Computed values

ZrZn3 in P63/mmc
functional: r²SCAN
cell volume per atom: 16.0 Å³/atom